Computed values

Formula & System & Functional & Remark & Result \\
\hline
OH-terminated amorphous Al2O3 (7.2 OH nm⁻²) & reaction Mo(CO)6 → Mo(CO)5* + CO at a full inhibitor layer of trichloro(propyl)silane (bound by Si(nPr)Cl3 + H* → SiC3H7Cl2* + HCl; 2.7 per nm²), cell footprint 1.11 nm², gas pressure set to 10 Pa & transition-state theory on HSE06-D3(BJ)//r²SCAN+rVV10 & not checked against measurements; a higher saddle may lie on the way; one patch of a glass that a learned potential made; the slab has a lower form; with estimated vibrations & Arrhenius activation energy of the reaction from the adsorbed state at 250 °C 3.73 eV; decadic logarithm of the rate coefficient in s⁻¹ for reaction out of the adsorbed state at 250 °C -23.6; log10 of the rate constant of the reverse reaction in s⁻¹ at 250 °C 8.5; log10 of the reaction probability per surface collision at 250 °C -33.6 \\
amorphous Ga2O3 & O atom (bonded to 4 Ga; to 3 Ga without the defect; 2.65 Å from the defect) at interstitial H (charge -1; as a hydroxyl; nearest metals Ga at 2.4 Å, Ga at 2.4 Å, Ga at 2.8 Å, Ga at 3.2 Å and Ga at 3.4 Å) & r²SCAN & such values missed their lab check; a learned potential made the glass; metals trap two of the electrons, and in HSE06 such forms are almost never as stable as charge +1; includes a lasting rearrangement of the glass & C_Q(¹⁷O) 3.79 MHz; asymmetry parameter η of the electric field gradient tensor 0.44 \\
C adatom on Mo(110) already carrying 7.1 CO species/nm² & 1.12 nm² surface supercell & r²SCAN+rVV10//rev-vdW-DF2 & the same calculation in rev-vdW-DF2 missed its lab check on clean surfaces; the layer rearranges into a higher form than its reference, and a lower one may exist & formation energy with CH4(g) and H2(g) as reference states 1.05 eV; E_ads − E_ads(clean surface), positive if weaker 0.11 eV \\
substitutional N at the Pt site 4.0 Å below the Si-terminated PtSi(011) surface & lattice parameters b < a < c, N moves off the lattice site on relaxation & RPBE on rescaled rev-vdW-DF2 geometries & the same calculation in rev-vdW-DF2 missed its lab check on pure metals & substitution energy of N for Pt (N referenced to gas-phase NH3 minus 3/2 H2, Pt to solid Pt) 2.53 eV \\